Within evGW0@r2SCAN, Sn₂O₃ [C2/m] (-1% biaxial strain in the (001) plane) is found to have a calculated band gap E_g of 2.53 eV.

Within GGA-PBEsol, VRbI₆ [C2/m] is found to have a mean atomic volume of 39.6 Å³ per atom.

AuFeBa₂N [P4/mmm] was studied in PBEsol+SOC, where its net spin moment equals 0.22 Bohr magnetons per atom.

CdKCsO₂ [C2/m] was studied in MACE-MPA-0 (machine-learned potential), where its VRH shear modulus G equals 13.52 GPa, its VRH-averaged elastic modulus E equals 33.70 GPa, its Voigt-Reuss-Hill Poisson ratio ν_VRH equals 0.247, its polycrystalline longitudinal sound velocity equals 2.968 km/s, its aggregate shear-wave velocity V_S equals 1.721 km/s and its θ_D from elastic constants equals 199.9 K.

Within HSE03+SOC, NbZr₂ [I4/mmm] is found to have a density of electronic states g(E) within roughly 0.2 eV on either side of the Fermi level of 1.488 states/eV per atom and a mean Fermi velocity ⟨v_F⟩ of 3.462 10⁵ m/s.

Within HSE, ordered Ti₀.₅Hf₀.₅Ga₀.₅Al₀.₅ [Pmmm] (on the lattice of TiNbGaAl) is found to have a density of electronic states g(E) within roughly 0.2 eV on either side of the Fermi level of 0.473 states/eV per atom and a mean Fermi velocity ⟨v_F⟩ of 6.040 10⁵ m/s.

TaNb2N3 [P31m] was studied in HSE, where its mean atomic volume equals 12.9 Å³ per atom.

ordered Sn₀.₂₅Ge₀.₆₂₅Si₀.₁₂₅ [P3m1] (+1.5% uniaxial strain along [0001]) was studied in AM05, where its mean atomic volume equals 25.9 Å³ per atom.

PtPdTe₂ [Pmmm] was studied in GGA-PBEsol, where its formation energy from the elements equals -0.20 eV/atom.

Within MACE-MPA-0 (machine-learned potential), Al₆Ni₂FeMn₃ [Cmmm] is found to have an aggregate shear-wave velocity V_S of 3.589 km/s and a θ_D from elastic constants of 511.3 K.

ordered Hg₀.₂₅Cd₀.₇₅Te [Amm2] (on the lattice of HgZn3Te4) was studied in r²SCAN, where its calculated band gap E_g equals 0.96 eV. Measurements on Hg0.25Cd0.75Te (alloy, F-43m) find an optical gap of 1.03 eV (film, electrodeposited, annealed at 300 C, optical absorption).

AgPdO₂ [Pmmm] (-2% biaxial strain in the (001) plane) was studied in HSE, where its calculated band gap E_g equals 0.00 eV.

Within HSE, α-Ta₂C (+3.6% shear strain between [11-20] and [1-100]) is found to have a calculated band gap E_g of 0.00 eV. In experiments on unstrained Ta2C (P-3m1), the band gap is 0 eV (a metal, no gap).

LiBTiO₄ [I4̄] was studied in GGA-PBEsol, where its VRH shear modulus G equals 39.77 GPa, its VRH-averaged elastic modulus E equals 100.3 GPa, its elastic constant C11 equals 119.0 GPa, its elastic constant C12 equals 39.52 GPa and its elastic constant C13 equals 50.05 GPa.

ZnPdLuYO₆ [R3] was studied in MACE-MPA-0 (machine-learned potential), where its aggregate shear-wave velocity V_S equals 2.477 km/s and its θ_D from elastic constants equals 358.0 K.

Within GGA-PBEsol, InAu₃Ba [I4mm] is found to have a density of electronic states g(E) within roughly 0.2 eV on either side of the Fermi level of 0.400 states/eV per atom.

Pd2AuInSn [P3m1] was studied in MACE-MPA-0 (machine-learned potential), where its elastic constant C44 equals 18.64 GPa, its Voigt-Reuss-Hill Poisson ratio ν_VRH equals 0.376, its polycrystalline longitudinal sound velocity equals 3.323 km/s, its aggregate shear-wave velocity V_S equals 1.482 km/s and its θ_D from elastic constants equals 183.3 K.

In₄Sb₃Bi [P4̄3m] (+1.5% biaxial strain in the (001) plane) was studied in BEEF-vdW, where its strain energy per atom equals 2.157 meV atom⁻¹ and its half-trace of the in-plane stress tensor (compression negative) equals 0.627 GPa.

Zn₂AuErY₂ [P3̄m1] was studied in r²SCAN, where its formation energy from the elements equals -0.66 eV/atom.

Within revPBE0, SnPbTe₂ [R3m] is found to have a softest optical mode frequency at q = 0 (negative if unstable) of 35.94 cm^-1.

TiNbGe [Pmmn] was studied in GGA-PBEsol, where its intrinsic resistivity at 300 K equals 27.8 μΩ·cm.

ordered LiAgSe₀.₅Te₀.₅ [P6̄m2] was studied in GGA-PBEsol, where its mean atomic volume equals 20.1 Å³ per atom.

AgW₄ [I4/m] was studied in GGA-PBEsol, where its (ρλ)_c equals 7.865 10⁻¹⁶ Ω m², its Voigt-Reuss-Hill Poisson ratio ν_VRH equals 0.359, its polycrystalline longitudinal sound velocity equals 4.653 km/s, its aggregate shear-wave velocity V_S equals 2.182 km/s and its θ_D from elastic constants equals 290.7 K.

Ba₂Br₅ [Ibam] was studied in vdW-DF-cx, where its density of electronic states g(E) within roughly 0.4 eV on either side of the Fermi level equals 0.220 states/eV per atom.

GaPSSe₃ [P1] (+1% biaxial strain in the (001) plane) was studied in GGA-PBEsol (remark: without LO-TO splitting), where its highest optical phonon frequency at Γ equals 501 cm^-1.

Pb2SeS3 [Pm] was studied in HSE (remark: doubtful: the cell and its end members may not have kept one structure), where its ΔH_mix relative to PbSe₂ (Pnnm) and PbS₂ (Pnnm) equals -0.925 meV atom⁻¹.

GaBP2 [P-4m2] was studied in GGA-PBEsol (remark: without LO-TO splitting), where its highest optical phonon frequency at Γ equals 676 cm^-1.

Within PET-OMAD-S (machine-learned potential), half-Heusler PtHfGe [F4̄3m] (+3.6% uniaxial strain along [001], other dimensions held) (remark: without LO-TO splitting) is found to have a highest optical phonon frequency at Γ of 174 cm^-1.

ordered SnS₀.₂Se₀.₆Te₀.₂ [R3m] (on the lattice of Pb5SSe3Te) was studied in GGA-PBEsol, where its mean nearest-neighbour distance equals 2.943 Å and its average distance from the Sn site to its 6 nearest neighbors equals 3.071 Å.

BaY2O4 [Fd-3m] was studied in r2SCAN+D3(BJ), where its static dielectric constant κ equals 14.4.

Within GGA-PBEsol, Sn₂YAl [I4/mmm] (on the lattice of MgYSn2) is found to have a density of electronic states g(E) within roughly 0.2 eV on either side of the Fermi level of 0.431 states/eV per atom, a mean Fermi velocity ⟨v_F⟩ of 7.546 10⁵ m/s, a directionally averaged bare plasma frequency of 5.643 eV, a bare in-plane plasma frequency ω_p,ab of 6.041 eV, a c-axis unscreened plasma energy of 4.748 eV and a bulk resistivity × MFP, directional mean of 13.75 10⁻¹⁶ Ω m².

SnZnLi₂SeTe₃ [Cm] was studied in HSE, where its mean atomic volume equals 29.4 Å³ per atom.